{"formula": "TaNi6Cd", "sg": "P4/mmm", "xc": "LAK", "D(E) averaged from about 0.2 eV below to about 0.2 eV above EF [states/eV per atom]": 0.832}
{"formula": "IrIn2", "sg": "C2/m", "case": "+3% biaxial strain in the (001) plane", "xc": "r2SCAN+SOC", "D(E) averaged from about 0.2 eV below to about 0.2 eV above EF [states/eV per atom]": 0.473}
{"formula": "A15 Cr3Si", "xc": "r²SCAN", "D(E) averaged from about 0.2 eV below to about 0.2 eV above EF [states/eV per atom]": 0.654}
{"formula": "SnSi4C", "sg": "#44", "xc": "OFR2", "D(E) averaged from about 0.2 eV below to about 0.2 eV above EF [states/eV per atom]": 0.148}
{"formula": "PtRhB2", "sg": "I-4m2", "case": "at 4.5 GPa", "xc": "r2SCAN-L", "D(E) averaged from about 0.2 eV below to about 0.2 eV above EF [states/eV per atom]": 0.490, "⟨vF⟩ [10⁵ m/s]": 4.594}
{"formula": "VClBr3", "sg": "Pmn21", "xc": "rVV10", "D(E) averaged from about 0.2 eV below to about 0.2 eV above EF [states/eV per atom]": 0.931, "spin polarisation near the Fermi level [%]": 100, "Voigt–Reuss–Hill shear modulus [GPa]": 5.13, "modulus of elasticity (Hill average) [GPa]": 13.26, "highest spin magnetic moment among all atomic sites [Bohr magnetons]": 0.931, "Voigt-Reuss-Hill Poisson ratio ν_VRH": 0.293}
{"formula": "SnGe7C2", "sg": "I-4m2", "case": "-1% biaxial strain in the (100) plane", "xc": "LDA", "remark": "doubtful", "D(E) averaged from about 0.2 eV below to about 0.2 eV above EF [states/eV per atom]": 0.163}
{"formula": "ZrTa3Al2", "sg": "#42", "case": "lattice fixed to that of ZrTa3Ga2", "xc": "r2SCAN+SOC", "D(E) averaged from about 0.2 eV below to about 0.2 eV above EF [states/eV per atom]": 0.449}